First-principles data

amorphous SiO2 with 4.1 OH per nm², reaction [C2H3O2]* + Ti(NMe2)4 → NMe2* + [C2H3O2]Ti(NMe2)3 (Ti(NMe2)4 = tetrakis(dimethylamido)titanium) at a full inhibitor layer of acetic acid (bound by AcOH + OH* → C2H3O2* + H2O; 3.4 per nm²), 1.45 nm² cell
functional: HSE06-D3(BJ)//r2SCAN+rVV10
remark: not checked against measurements; from a constrained structure, not a true saddle; one patch of a glass that a learned potential made; the slab has a lower form
transition-state energy (relative to the separated reactants): 0.09 eV
activation barrier (from the adsorbed state): 0.84 eV